Formula & Space group & System & measured & Method & Computed band gap [eV] \\
\hline
tetragonal ordered NaLiS0.5Se0.5 & P4mm & - & - & DD-RSH-CAM & 4.51 \\
AlLaZnIn2 & I4mm & - & - & WC & 0.00 \\
Cu3Au-type MnNi3 & - & under uniaxial strain of +2% in the [001] direction, other dimensions fixed & unstrained MnNi3 (ordered fcc, Pm-3m): band gap = 0 eV (metallic, no gap) & r²SCAN & 0.00 \\
orthorhombic Mo2 Ti1 & Cmcm & - & - & PBEsol & 0.00 \\
tetragonal Ca1 Co2 Si2 & I4/mmm & under uniaxial strain of +3% in the [110] direction & - & r²SCAN & 0.00 \\
tetragonal Mo2 Ni1 Rh1 & P4/mmm & - & - & PBEsol & 0.00 \\
SrScAgS3 & Cmcm & on the lattice of SrScAgSe3 & - & r2SCANh & 2.45 \\
tetragonal Ga1 Ti1 Zr2 & P4/mmm & at the lattice parameters of Zr2TiSn & - & HSE06 & 0.00 \\
monoclinic Ag1 Al2 Cu1 Mg2 & C2/m & - & - & HISS & 0.00 \\
monoclinic F1 O3 S1 Sb1 & P21/m & - & - & evGW@r2SCAN & 6.40 \\
Ca4OS3 & Pmn21 & - & - & mBJ & 4.34 \\
tetragonal Ba1 Cu2 O2 & I41/amd & - & - & HSE06 & 2.61 \\